Calculated properties

Mg2Pt4Si3 (Cmce) was studied in r2SCAN meta-GGA, where its crystallographic density D_x equals 10.80 g/cc, its E_compound − E_competing phases equals 42 meV atom⁻¹, its cohesive energy per atom equals 5.24 eV per atom and its total density of states (TDOS) at E_F equals 0.32 per eV per atom.

Within r²SCAN+rVV10, Ag1 Bi2 Ni1 (01-12) (P-3m1) (spin-unpolarized) is found to have a specific surface energy of 0.8 J/m².

Cr1 O5 Ti2 (P-1) (double counting: fixed, bands: r2scan, kelvin: 600) was studied in r²SCAN+DMFT at 600 K with a fixed double counting, where its minimum of the magnetic-ion character at the VBM and at the CBM (DMFT, 0 if gapless or if the gap is set by a wide band) equals 0.00 %.

Mg3 Ni1 O4 (Pm-3m) was studied in r²SCAN+U, where its largest atom-resolved magnetic moment equals 1.65 μB, its saturation magnetisation μ_0M_s equals 0.00 T and its ferromagnetic stabilization energy relative to the lowest competing magnetic order equals -138 meV per magnetic atom.

In1 S4 Sb1 (I-4) was studied in r2SCAN meta-GGA, where its mean atomic volume equals 29 A^3/atom.

Co3 Mn2 Si1 (P6₃/mmc) was studied in r2SCAN meta-GGA, where its mean atomic volume equals 12 A^3/atom.

Within r²SCAN+rVV10, Sb2 Ti5 Zn1 (I4/mcm) is found to have a K_0 of 129 GPa.

ZnGaAlS4 (I-4) was studied in r2SCAN meta-GGA, where its magnetization M equals 0.0 μB/atom.

Within r2SCAN meta-GGA, chalcopyrite CdSnSb₂ (110) is found to have an IP of 4.8 eV.

Within PBEsol+DMFT at 600 K, paramagnetic, Bi1 Co2 O6 (P-31m) is found to have an effective mass enhancement from dynamical mean-field theory of 1.69, a Sommerfeld constant per formula unit calculated within DMFT of 47.5 mJ/(mol K²), a DMFT instantaneous local magnetic moment of 1.456 μB, a local magnetic moment at long times in dynamical mean-field theory of 0.49 μB and a gap in the paramagnetic DMFT spectral function of 0.0 eV.

Ga4 Ho1 Ti2 (I4/mmm) was studied in r2SCAN meta-GGA, where its K_0 equals 104 GPa.

Al1 Mn1 Pt1 (0001) (P6₃/mmc) was studied in r2SCAN meta-GGA, where its workfunction equals 3.8 eV.